Simulation summary

* CaSc2Po4 (P2/m): r2SCAN+rVV10 computed least direct gap 0.29 eV, computed band gap with spin-orbit coupling 0.00 eV
* C₂H₂BrN₃ (Pbca, orthorhombic): r2SCAN+rVV10 electron density of states mass 6.2 m_e, effective density of conduction states at 300 K 3.8e+20 per cm³, distance to the next conduction band 0.00 eV, hole mass 3.8 m_e, hole density of states mass 3.8 m_e, effective density of valence states at 300 K 1.9e+20 per cm³
* AgYFr₂Cl₆ (Fm-3m, cubic): r2SCAN+rVV10 field gradient Vzz (Fr) 0.00 ×10²¹ V/m², field gradient Vzz (Ag) 0.00 ×10²¹ V/m², field gradient Vzz (Y) 0.00 ×10²¹ V/m², field gradient Vzz (Cl) 5.88 ×10²¹ V/m², field gradient's asymmetry (Cl) 0.00, quadrupole coupling size (Cl) 11.6 MHz
* Ni9Ge2As (P4/mmm): r2SCAN colour CIELAB (L*) 85, colour CIELAB (a*) 0.00, colour CIELAB (b*) 9, colour CIELAB (C*) 9
* Mg3PtIn3Ge2 (P-62m): r2SCAN mean interband ε2 from 800 to 2500 nm 25
* Ga₅Rh₆Y (Cmmm, orthorhombic): r2SCAN interband ε2 (0.5 eV) 27, interband ε2 (0.75 eV) 23, interband ε2 (1 eV) 28, interband ε2 (1.25 eV) 24, interband ε2 (1.5 eV) 19, interband ε2 (2 eV) 16
* Hg₂LiKCl₆ (R-3, rhombohedral): r2SCAN+rVV10 electrons per atom (filled shells, K 3p) 6.0, band centre from the valence band top (filled shells, K 3p) -11.53 eV, electrons per atom (filled shells, Hg 5d) 10, band centre from the valence band top (filled shells, Hg 5d) -5.03 eV, electrons per atom (filled shells, Cl 3p) 5.6, band centre from the valence band top (filled shells, Cl 3p) -1.51 eV
* Tl₂Te₂Se₃ (C2/m, monoclinic): r2SCAN+rVV10 resistivity times mean free path along worst axis 278 ×10⁻¹⁶ Ω m²